Calculated properties

initially bare Si(111), with adatoms and rest atoms (2×2), after adsorbing 11.7 I per nm² (1.53 nm² cell) was studied in r2SCAN+rVV10 (remark: a rebuilt layer, which a real surface needn't reach; this method missed its lab check on level shifts), where its VBM of the upper half of the slab vs. vacuum equals -5.82 eV and its lowest unoccupied eigenvalue of the upper half of the slab, aligned to the vacuum level equals -5.04 eV.
Within r2SCAN+rVV10//rev-vdW-DF2, the reaction ScI3* + Si* → ScI2* + SiI* on Sc/Si-terminated ScSi(010) (axes c < a < b) (remark: the same calculation in rev-vdW-DF2 missed its lab check; no saddle, and the path may rise further) is found to have an energy barrier of the proposed pathway from the isolated adsorbed reactants of 1.80 eV.
The band of the O-H stretch of weakly hydrogen-bonded OH bonded to Si (one mode per cell) at the reacting site after the step Zn-O-H* + Hf(NMe2)4 → Zn-O-Hf(NMe2)3* + HNMe2 (earlier: ZnMe2 binds at O-H and loses Me as CH4, then H2O replaces the grafted group's Me with OH, releasing CH4) on OH-terminated α-cristobalite SiO2(101) with 4.9 single Si-OH groups per nm² (1.6 nm² cell) was studied in r2SCAN+rVV10 (remark: such values missed their lab check in r2SCAN+rVV10; the product may have lower forms; rough for a hydrogen-bonded group), where its band position with Morse anharmonic correction equals 3421 1/cm.
the monocation [Cr(H3SiO4)(OH)(H2O)4]⁺ in water solution (octahedral, quartet, ligand bound by 1 O, protonated at O ×3; ligand, in any protonation state: silicate) was studied in ωB97M-V/SMD//B3LYP-D4 with 12 explicit outer waters, where its net intrinsic atomic orbital charge of the outer-sphere water molecules equals 0.48 e.
Within HSE06 hybrid DFT, interstitial C near the interface of amorphous HfO2 on amorphous InGaZn4O7 (4.5 Å into the amorphous InGaZn4O7 from interface 2, bonded to 3 O at charge +4, bonded to 1 Ga + 2 O at charge +2) (remark: one site in one model) is found to have a total spin magnetisation in charge state +2 of 0.00 μ_B, a distance from the C atom to its nearest bonded neighbor, O, in the +2 charge state of 1.266 Å and a net atomic charge on the C atom from IAO population analysis, charge state +2 of 0.33 e.
Within RPBE, Al lattice diffusion in face-centred cubic Ir (remark: the same calculation in r2SCAN missed its lab check) is found to have a vacancy-mediated migration barrier of substitutional Al on Ir sites, as an Al–vacancy pair of 2.33 eV.
Fe_In defect near the interface between amorphous HfO2 and the amorphous In2O3 beneath it (3.0 Å into the amorphous In2O3 from interface 1) was studied in r2SCAN meta-GGA (remark: one site in one model; shallow levels aren't counted; includes a wider rearrangement of the stack), where its thermodynamically stable charge state with EF at the valence band maximum of amorphous In2O3 equals 3 e and its q at EF = E_CBM of amorphous In2O3 equals 1 e.
A complex of interstitial H and Nb replacing Hf in monoclinic hafnium oxide (P21/c, #14) (charge +1, spin 1/2, about C1 symmetry, nucleus: Nb with 7 O at 2.05 to 2.20 Å and 1 H at 2.33 Å, part of the defect and with the most spin) was studied in HSE06 hybrid DFT (remark: transition-metal guests' couplings missed their lab check; the orbital term is left out, and may be large), where its anisotropic hyperfine constant b of ⁹³Nb (A∥ = a + 2b) equals -103 MHz.